Within rev-vdW-DF2, the dissociation of adsorbed CH3O into adsorbed HCHO and H on Mo(111) (remark: not checked against measurements) is found to have a ΔrE for separately adsorbed species of -0.14 eV.
Within rev-vdW-DF2//r2SCAN+rVV10, the reaction RuO4 → RuO3* + O* at a full inhibitor layer of 1,2,4-triazole (bound by triazole → C2H2N3* + ½ H2; 5.6 per nm²) on bare TiN(100) (1.78 nm² cell) (remark: not checked against measurements) is found to have a final-state energy with products adsorbed, relative to reactants at infinite separation of -0.73 eV.
the surface reaction CH2C(N)N_ads → CH2CN_ads + N_ads on NiSi(111), Ni/Si termination was studied in rev-vdW-DF2 (remark: not checked against measurements), where its ΔrE for separately adsorbed species equals 0.01 eV.
The reaction Ru(tmm)(CO)3 → Ru(tmm)(CO)2* + CO (Ru(tmm)(CO)3 = tricarbonyl(trimethylenemethane)ruthenium) at a full inhibitor layer of hexafluoroacetylacetone (enol) (bound by Hhfac + NH2* → C5HO2F6* + NH3; 1.7 per nm²), less one molecule per cell, on amorphous Si3N4 with surface densities of 4.3 NH2 and 4.3 NH per nm² (1.16 nm² periodic slab model) was studied in rev-vdW-DF2//r2SCAN+rVV10 (remark: not checked against measurements; its edge-sharing tetrahedra may be unusually reactive; one patch of a glass that a learned potential made; the slab has a lower form), where its final-state energy with products adsorbed, relative to reactants at infinite separation equals 0.64 eV and its reaction energy between isolated reactants and isolated products equals 0.86 eV.